Calculated properties

Within r2SCAN+rVV10, orthorhombic bismuth selenoiodide (#62) is found to have a CBM effective mass of 0.35 m_0.

cubic ScWTcOs (#216) was studied in DFT-r2SCAN, where its ε_2^inter(3 eV) equals 32 and its ε_2^inter(5 eV) equals 13.

Within DFT-r2SCAN, tetragonal LaMgIn5 (#123) is found to have a CIE 1976 lightness of 88, a color coordinate a* of 0.00, a CIELAB yellow-blue coordinate b* of 6 and a chroma C* of 6.

rhombohedral RuPt2Au (#166) was studied in DFT-r2SCAN, where its reflectivity at 450 nm equals 69 %, its reflectivity at 550 nm equals 74 %, its reflectivity at 633 nm equals 73 % and its reflectivity at 650 nm equals 74 %.

trigonal TlBiMnF6 (#163) was studied in r2SCAN+SOC, where its magneto-crystalline anisotropy energy density K_MCA equals 0.094 MJ/m³, its magnetic anisotropy ΔE equals 0.10 meV per magnetic atom, its anisotropy field B_a equals 0.71 T, its κ (magnetic hardness) equals 1.03, its theoretical limit of the magnetic energy product (BH)_max equals 22 kJ/m³ and its spin magnetization μ₀M equals 0.33 T.

Sr2AcAlO5 (I4/mcm) was studied in DFT-r2SCAN, where its Al quadrupolar coupling magnitude equals 2.68 MHz, its highest NQR transition frequency for Al equals 0.805 MHz, its electric field gradient (EFG) V_zz at actinium nuclei equals -3.56 ×10²¹ V/m² and its EFG asymmetry parameter η at the Ac site equals 0.00.

tetragonal Ni5Ir4Ga4 (#87) was studied in DFT-r2SCAN, where its resistivity × MFP, worst axis equals 20.9 ×10⁻¹⁶ Ω m² and its spin polarization of the current equals 30 %.

Within DFT-r2SCAN, tetragonal ScTiPt6 (#123) is found to have a resistivity × MFP, worst axis of 20.6 ×10⁻¹⁶ Ω m².

YHfSi (P4/nmm) was studied in DFT-r2SCAN, where its ε_2^inter(3 eV) equals 12 and its ε_2^inter(5 eV) equals 6.4.

Within DFT-r2SCAN, monoclinic La3Ru2Ga3 (#12) (remark: metallic, and in good metals electrons carry most of the heat) is found to have a K/μ of 2.25, a longitudinal speed of sound of 3.89 km s⁻¹, a v_t of 2.05 km s⁻¹, an average sound speed v_avg of 2.29 km s⁻¹, a T_D of 239 K and a theoretical minimum κ_L of 0.54 W/(m·K).

monoclinic plutonium tetrabromide (#12) was studied in r2SCAN+rVV10, where its n(Pu 6d) per atom summed over filled states equals 2.2, its n(Pu 5f) per atom summed over filled states equals 5.0, its occupied Pu 5f band center relative to the valence band maximum equals -1.45 eV, its n(Br 4p) per atom summed over filled states equals 5.2 and its occupied Br 4p band center relative to the valence band maximum equals -1.80 eV.

Within DFT-r2SCAN, Ta2Nb2Mn (I4/mmm) is found to have an average atomic basin volume of tantalum from Bader analysis of 16.9 Å3, an average atomic basin volume of niobium from Bader analysis of 16.8 Å3 and an average atomic basin volume of manganese from Bader analysis of 14.7 Å3.